orthorhombic In3AsSe3 (space group Amm2, no. 38) / HSE06 / calculated VBM–CBM gap: 0.93 eV
monoclinic KFeSe2 (space group C2/m, no. 12) / r2SCAN / magnetic moment: 0.00 μB/atom
Pd2HfTl (space group Fm-3m) / r2SCAN / mean atomic volume: 17.9 A^3/atom
orthorhombic Cu7Ga11S20 (space group P222, no. 16) / a calculation of effective masses (r2SCAN on HSE06+D3's structure, without spin-orbit coupling) (remark: or more) / largest principal effective mass of holes: 50 m_e
tetragonal aluminum arsenate (space group I41md, no. 109), compare: structure / PBEsol against the same structure / PBEsol energy relative to the lower-energy structure in its trial report: -28 meV per atom
cubic ScMo3C3 (space group Pm-3m, no. 221) / r2SCAN / magnetic moment: 0.00 μB/atom
HfNbTe (space group P4/nmm), wavelength: 633, thickness: 10 / r2SCAN / CIELAB chroma C*_ab: 4 / α_sol (flat surface): 51 % / visible light transmittance of a film 10 nm thick: 27 % / energy width of the hyperbolic regime: 0.00 eV / polarised reflectance contrast ΔR at 633 nm: 11 points
orthorhombic scandium monogermanide (space group Cmcm, no. 63) / r2SCAN / energy width of the hyperbolic regime: 0.00 eV / CIELAB chroma C*_ab: 3 / lightness L*: 71 / a* (CIE 1976 L*a*b*): -3 / b* (yellowness/blueness): 0.00 / smallest eigenvalue of the plasma frequency tensor: 2.27 eV
RbIn8 (space group I4/mmm) / r2SCAN+rVV10 / ħω_p (largest principal component): 5.45 eV / plasma frequency anisotropy (ω_p,max − ω_p,min): 1.30 eV
β-zirconium nitride bromide / r2SCAN, of the electrons alone, at long wavelengths / birefringence magnitude: 0.359 / refractive index n: 2.356
orthorhombic CaZnSi2 (space group Cmcm, no. 63) / r2SCAN+rVV10 / crystal density: 3.60 g cm⁻³ / atomisation energy per atom: 3.75 eV/atom / electronic density of states at the Fermi level N(E_F): 0.229 per eV per atom
trigonal Sc3Cd3CN (space group P3m1, no. 156) / PBEsol / heat of formation: -0.77 eV/atom